Relaxed structures from a DFT study of the ligand transfer F* + Sn(CH3)4 → CH3* + SnF(CH3)3, which hands CH3 to a top Li atom (originally bonded to 5 F) on LiF(100)

They can include metastable forms and reference structures, such as a clean host or a free molecule. Learned potentials proposed many of the starting structures, and made any amorphous part.

A slab (4 C, 75 F, 12 H, 75 Li and 1 Sn atoms), relaxed in r2SCAN+rVV10 with the first 60 atoms held:
167
Lattice="11.5842 0 0 -5.4514 10.2214 0 0 0 27.5" pbc="T T F"
F 0 0 6
F 2.726 0.682 6
F 5.452 1.363 6
F 8.177 2.044 6
F -0.681 2.726 6
F 2.045 3.407 6
F 4.77 4.088 6
F 7.496 4.77 6
F -1.363 5.451 6
F 1.363 6.133 6
F 4.089 6.814 6
F 6.814 7.496 6
F -2.044 8.177 6
F 0.682 8.859 6
F 3.407 9.54 6
Li 7.155 0.34 6.057
Li 9.881 1.022 6.057
Li 1.022 1.703 6.057
Li 3.748 2.385 6.057
Li 6.473 3.066 6.057
Li 9.199 3.748 6.057
Li 0.341 4.429 6.057
Li 3.066 5.111 6.057
Li 5.792 5.792 6.057
Li -3.066 6.473 6.057
Li -0.341 7.155 6.058
Li 2.385 7.836 6.057
Li 5.111 8.518 6.057
Li -3.748 9.199 6.057
Li -1.022 9.881 6.057
Li 0 0 7.998
F 7.155 0.341 8.009
Li 2.725 0.681 7.998
F 9.881 1.022 8.008
Li 5.451 1.363 7.999
F 1.023 1.704 8.008
Li 8.177 2.044 7.998
F 3.748 2.385 8.009
Li -0.682 2.725 7.998
F 6.474 3.067 8.008
Li 2.044 3.407 7.998
F 9.2 3.748 8.008
Li 4.77 4.088 7.998
F 0.341 4.429 8.008
Li 7.495 4.77 7.998
F 3.067 5.111 8.009
Li -1.363 5.451 7.998
F 5.793 5.792 8.008
Li 1.363 6.133 7.998
F -3.066 6.474 8.008
Li 4.088 6.814 7.998
F -0.34 7.155 8.008
Li 6.814 7.495 7.998
F 2.385 7.837 8.009
Li -2.045 8.177 7.998
F 5.111 8.518 8.008
Li 0.681 8.858 7.998
F -3.747 9.199 8.008
Li 3.407 9.54 7.998
F -1.022 9.881 8.008
F 0 -0.001 9.994
Li 7.154 0.341 9.993
F 2.724 0.681 9.993
Li 9.881 1.023 9.993
F 5.451 1.36 9.992
Li 1.021 1.703 9.992
F 8.175 2.044 9.993
Li 3.749 2.384 9.991
F -0.682 2.724 9.993
Li 6.472 3.066 9.993
F 2.044 3.407 9.994
Li 9.198 3.748 9.992
F 4.771 4.089 9.996
Li 0.341 4.43 9.991
F 7.495 4.771 9.995
Li 3.066 5.112 9.992
F -1.363 5.452 9.994
Li 5.791 5.795 9.993
F 1.363 6.134 9.992
Li -3.068 6.476 9.992
F 4.091 6.815 9.996
Li -0.339 7.156 9.991
F 6.814 7.497 9.995
Li 2.388 7.837 9.993
F -2.042 8.177 9.993
Li 5.111 8.516 9.993
F 0.685 8.858 9.994
Li -3.745 9.199 9.992
F 3.41 9.539 9.995
Li -1.021 9.88 9.992
F 7.155 0.34 11.978
Li 2.727 0.683 11.988
F 9.881 1.023 11.977
Li 5.452 1.362 11.99
F 1.023 1.705 11.976
Li 8.177 2.044 11.986
F 3.747 2.384 11.977
Li -0.68 2.726 11.986
F 6.475 3.066 11.978
Li 2.044 3.406 11.984
F 9.203 3.747 11.973
Li 4.769 4.091 11.99
F 0.342 4.429 11.977
Li 7.494 4.768 11.989
F 3.068 5.113 11.978
Li -1.362 5.45 11.985
F 5.793 5.796 11.991
Li 1.362 6.136 11.987
F -3.068 6.475 11.981
Li 4.093 6.813 11.997
F -0.34 7.154 11.978
Li 6.81 7.494 11.999
F 2.386 7.834 11.98
Li -2.043 8.177 11.985
F 5.113 8.516 11.99
Li 0.682 8.859 11.987
F -3.749 9.197 11.98
Li 3.41 9.539 11.99
F -1.023 9.881 11.976
Li 6.13 10.218 11.989
Li 7.158 0.337 13.928
Li 9.874 1.027 13.929
Li 1.025 1.708 13.923
Li 3.75 2.386 13.927
Li 6.474 3.06 13.928
Li 9.204 3.746 13.924
Li 0.342 4.43 13.928
Li 3.065 5.105 13.924
Li -3.056 6.466 13.919
Li -0.338 7.157 13.93
Li 2.381 7.834 13.926
Li -3.748 9.206 13.917
Li -1.02 9.881 13.931
F 0.009 0.01 13.971
F 2.727 0.681 13.986
F 5.453 1.361 13.984
F 8.179 2.043 13.986
F -0.682 2.728 13.987
F 2.043 3.407 13.988
F 4.766 4.083 13.974
F 7.509 4.765 13.972
F -1.361 5.452 13.988
Li 5.789 5.787 13.952
F 1.364 6.132 13.988
F 4.085 6.812 14.003
F 6.818 7.498 14.021
F -2.043 8.178 13.972
Li 5.105 8.523 13.955
F 0.68 8.856 13.988
F 3.403 9.54 13.977
H 6.745 5.142 16.181
H 5.664 9.532 16.183
H -2.856 7.963 16.262
H 5.016 5.483 16.412
H 4.299 8.413 16.388
C 5.99 5.457 16.903
C 5.139 8.893 16.893
C -3.062 7.91 17.331
H 5.949 4.718 17.703
Sn 6.464 7.4 17.711
H 4.743 9.52 17.692
H -2.404 7.16 17.773
H -2.829 8.878 17.776
C 6.172 7.332 19.846
H 5.138 7.08 20.079
H 6.822 6.581 20.294
H 6.403 8.301 20.29

A slab (4 C, 75 F, 12 H, 75 Li and 1 Sn atoms), relaxed in r2SCAN+rVV10 with the first 60 atoms held:
167
Lattice="11.5842 0 0 -5.4514 10.2214 0 0 0 27.5" pbc="T T F"
F 0 0 6
F 2.726 0.682 6
F 5.452 1.363 6
F 8.177 2.044 6
F -0.681 2.726 6
F 2.045 3.407 6
F 4.77 4.088 6
F 7.496 4.77 6
F -1.363 5.451 6
F 1.363 6.133 6
F 4.089 6.814 6
F 6.814 7.496 6
F -2.044 8.177 6
F 0.682 8.859 6
F 3.407 9.54 6
Li 7.155 0.34 6.057
Li 9.881 1.022 6.057
Li 1.022 1.703 6.057
Li 3.748 2.385 6.057
Li 6.473 3.066 6.057
Li 9.199 3.748 6.057
Li 0.341 4.429 6.057
Li 3.066 5.111 6.057
Li 5.792 5.792 6.057
Li -3.066 6.473 6.057
Li -0.341 7.155 6.058
Li 2.385 7.836 6.057
Li 5.111 8.518 6.057
Li -3.748 9.199 6.057
Li -1.022 9.881 6.057
Li 0 0 7.998
F 7.155 0.341 8.009
Li 2.725 0.681 7.998
F 9.881 1.022 8.008
Li 5.451 1.363 7.999
F 1.023 1.704 8.008
Li 8.177 2.044 7.998
F 3.748 2.385 8.009
Li -0.682 2.725 7.998
F 6.474 3.067 8.008
Li 2.044 3.407 7.998
F 9.2 3.748 8.008
Li 4.77 4.088 7.998
F 0.341 4.429 8.008
Li 7.495 4.77 7.998
F 3.067 5.111 8.009
Li -1.363 5.451 7.998
F 5.793 5.792 8.008
Li 1.363 6.133 7.998
F -3.066 6.474 8.008
Li 4.088 6.814 7.998
F -0.34 7.155 8.008
Li 6.814 7.495 7.998
F 2.385 7.837 8.009
Li -2.045 8.177 7.998
F 5.111 8.518 8.008
Li 0.681 8.858 7.998
F -3.747 9.199 8.008
Li 3.407 9.54 7.998
F -1.022 9.881 8.008
Li 7.156 0.34 9.994
F 2.725 0.68 9.992
Li 9.88 1.022 9.993
F 5.452 1.363 9.992
Li 1.023 1.704 9.992
F 8.177 2.044 9.992
Li 3.749 2.386 9.992
F -0.682 2.726 9.992
Li 6.474 3.066 9.993
F 2.044 3.408 9.992
Li 9.199 3.748 9.993
F 4.771 4.09 9.994
Li 0.34 4.43 9.993
F 7.495 4.771 9.994
Li 3.067 5.112 9.993
F -1.363 5.453 9.994
Li 5.792 5.793 9.996
F 1.362 6.133 9.992
Li -3.067 6.474 9.995
F 4.09 6.815 9.994
Li -0.341 7.155 9.994
F 6.814 7.496 9.994
Li 2.386 7.836 9.994
F -2.044 8.176 9.993
Li 5.111 8.517 9.995
F 0.682 8.858 9.993
Li -3.749 9.198 9.994
F 3.408 9.539 9.994
Li -1.022 9.881 9.993
F -5.452 10.22 9.993
Li 11.582 0.001 11.985
F 7.154 0.341 11.977
Li 2.727 0.682 11.986
F 9.879 1.023 11.976
Li 5.452 1.363 11.987
F 1.023 1.706 11.974
Li 8.177 2.044 11.989
F 3.746 2.383 11.974
Li -0.682 2.725 11.987
F 6.475 3.065 11.975
Li 2.044 3.408 11.985
F 9.201 3.748 11.977
Li 4.771 4.089 11.989
F 0.34 4.43 11.978
Li 7.494 4.77 11.99
F 3.064 5.113 11.975
Li -1.363 5.452 11.99
F 5.793 5.796 11.987
Li 1.362 6.133 11.988
F -3.069 6.475 11.981
Li 4.09 6.815 11.994
F -0.34 7.155 11.979
Li 6.811 7.494 11.996
F 2.385 7.836 11.978
Li -2.043 8.177 11.986
F 5.112 8.515 11.985
Li 0.681 8.859 11.99
F -3.749 9.197 11.977
Li 3.408 9.54 11.99
F -1.022 9.881 11.977
Li 7.156 0.342 13.932
Li 9.878 1.023 13.934
Li 1.024 1.71 13.923
Li 3.748 2.385 13.928
Li 6.469 3.062 13.93
Li 9.202 3.744 13.928
Li 0.339 4.43 13.932
Li 3.061 5.105 13.922
Li -3.064 6.469 13.932
Li -0.34 7.154 13.936
Li 2.382 7.837 13.928
Li -3.745 9.207 13.917
Li -1.019 9.883 13.933
F 0.009 0.01 13.97
F 2.726 0.681 13.991
F 5.451 1.361 13.988
F 8.177 2.045 13.99
F -0.682 2.727 13.99
F 2.042 3.407 13.987
F 4.763 4.081 13.969
F 7.503 4.765 13.983
F -1.363 5.452 13.994
Li 5.786 5.786 13.958
F 1.362 6.132 13.991
F 4.081 6.814 14
F 6.815 7.499 14.022
F -2.044 8.181 13.976
Li 5.106 8.522 13.951
F 0.682 8.859 13.994
F 3.404 9.541 13.984
H 6.61 5.12 16.181
H -2.857 7.954 16.232
H 5.79 9.587 16.206
H 4.919 5.669 16.274
H 4.339 8.611 16.513
C 5.84 5.523 16.841
C 5.255 9.006 16.958
C -3.021 7.737 17.288
H 5.643 4.792 17.626
H -2.439 6.854 17.554
Sn 6.477 7.393 17.704
H 4.976 9.672 17.775
H -2.655 8.58 17.876
C 6.224 7.281 19.842
H 5.165 7.231 20.095
H 6.718 6.393 20.236
H 6.655 8.16 20.322

A slab (1 C, 74 F, 3 H and 75 Li atoms), relaxed in r2SCAN+rVV10 with the first 60 atoms held:
153
Lattice="11.5842 0 0 -5.4514 10.2214 0 0 0 27.5" pbc="T T F"
F 0 0 6
F 2.726 0.682 6
F 5.452 1.363 6
F 8.177 2.044 6
F -0.681 2.726 6
F 2.045 3.407 6
F 4.77 4.088 6
F 7.496 4.77 6
F -1.363 5.451 6
F 1.363 6.133 6
F 4.089 6.814 6
F 6.814 7.496 6
F -2.044 8.177 6
F 0.682 8.859 6
F 3.407 9.54 6
Li 7.155 0.34 6.057
Li 9.881 1.022 6.057
Li 1.022 1.703 6.057
Li 3.748 2.385 6.057
Li 6.473 3.066 6.057
Li 9.199 3.748 6.058
Li 0.341 4.429 6.057
Li 3.066 5.111 6.057
Li 5.792 5.792 6.057
Li -3.066 6.473 6.057
Li -0.341 7.155 6.058
Li 2.385 7.836 6.057
Li 5.111 8.518 6.057
Li -3.748 9.199 6.057
Li -1.022 9.881 6.058
Li 0 0 7.998
F 7.155 0.341 8.009
Li 2.725 0.681 7.998
F 9.881 1.022 8.008
Li 5.451 1.363 7.999
F 1.023 1.704 8.008
Li 8.177 2.044 7.998
F 3.748 2.385 8.009
Li -0.682 2.725 7.998
F 6.474 3.067 8.008
Li 2.044 3.407 7.998
F 9.2 3.748 8.008
Li 4.77 4.088 7.998
F 0.341 4.429 8.008
Li 7.495 4.77 7.998
F 3.067 5.111 8.009
Li -1.363 5.451 7.998
F 5.793 5.792 8.008
Li 1.363 6.133 7.998
F -3.066 6.474 8.008
Li 4.088 6.814 7.998
F -0.34 7.155 8.008
Li 6.814 7.495 7.998
F 2.385 7.837 8.009
Li -2.045 8.177 7.998
F 5.111 8.518 8.008
Li 0.681 8.858 7.998
F -3.747 9.199 8.008
Li 3.407 9.54 7.998
F -1.022 9.881 8.008
F 0.002 -0.001 9.989
Li 7.154 0.34 9.995
F 2.729 0.686 9.996
Li 9.882 1.022 9.994
F 5.45 1.37 9.996
Li 1.021 1.703 9.995
F 8.172 2.048 9.995
Li 3.744 2.378 9.992
F -0.68 2.725 9.99
Li 6.48 3.063 9.992
F 2.051 3.409 9.996
Li 9.199 3.75 9.995
F 4.771 4.089 9.988
Li 0.341 4.428 9.995
F 7.489 4.769 9.998
Li 3.061 5.114 9.993
F -1.363 5.452 9.989
Li 5.796 5.798 9.994
F 1.369 6.13 9.995
Li -3.066 6.474 9.995
F 4.091 6.808 9.998
Li -0.34 7.156 9.994
F 6.811 7.489 9.998
Li 2.387 7.838 9.995
F -2.046 8.178 9.989
Li 5.111 8.519 9.995
F 0.679 8.859 9.989
Li -3.748 9.199 9.996
F 3.408 9.539 9.989
Li -1.022 9.88 9.995
Li 4.769 4.087 11.912
Li 0.001 0 11.988
F 7.158 0.341 11.968
Li 2.725 0.681 11.995
F 9.88 1.023 11.972
Li 5.451 1.359 12.003
F 1.023 1.701 11.971
Li 8.177 2.046 11.993
F 3.76 2.404 12.003
Li -0.683 2.725 11.986
F 6.45 3.08 12.008
Li 2.041 3.405 12.001
F 9.2 3.745 11.969
F 0.34 4.432 11.968
Li 7.496 4.772 12.006
F 3.09 5.096 12.007
Li -1.362 5.452 11.985
F 5.778 5.768 12.014
Li 1.364 6.134 11.993
F -3.065 6.479 11.971
Li 4.091 6.815 12.006
F -0.339 7.155 11.971
Li 6.814 7.494 11.999
F 2.383 7.835 11.968
Li -2.044 8.178 11.987
F 5.116 8.521 11.971
Li 0.682 8.857 11.985
F -3.747 9.2 11.977
Li 3.408 9.541 11.985
F -1.025 9.879 11.971
Li 7.155 0.33 13.926
Li 9.876 1.027 13.929
Li 1.011 1.705 13.929
Li 9.205 3.756 13.925
Li 0.332 4.424 13.926
Li -3.049 6.476 13.928
Li -0.335 7.155 13.929
Li 2.388 7.843 13.925
Li 5.106 8.533 13.928
Li -3.748 9.201 13.935
Li -1.016 9.87 13.929
F -0.003 0.004 13.984
F 2.721 0.674 13.988
F 5.463 1.327 13.962
F 8.179 2.044 13.987
Li 3.726 2.35 13.97
F -0.693 2.726 13.979
Li 6.501 3.032 13.977
F 2.007 3.399 13.962
F 7.535 4.786 13.96
Li 3.023 5.117 13.975
F -1.352 5.454 13.979
Li 5.815 5.832 13.999
F 1.361 6.135 13.985
F 4.085 6.856 13.961
F 6.82 7.505 13.991
F -2.039 8.176 13.984
F 0.687 8.848 13.98
F 3.405 9.551 13.979
C 4.751 4.063 15.114
H 5.751 4.112 15.585
H 4.269 4.931 15.601
H 4.297 3.23 15.679

A molecule (3 C, 1 F, 9 H and 1 Sn atoms), relaxed in r2SCAN+rVV10:
14
pbc="F F F"
F 1.182 0.326 -1.913
Sn 0.168 0.046 -0.275
C 0.513 -2.018 0.167
H 1.585 -2.197 0.225
H 0.055 -2.292 1.117
H 0.091 -2.636 -0.623
C -1.832 0.528 -0.858
H -1.87 1.563 -1.195
H -2.137 -0.123 -1.676
H -2.521 0.399 -0.025
C 1.071 1.422 1.09
H 0.889 2.441 0.755
H 0.663 1.299 2.093
H 2.145 1.244 1.119
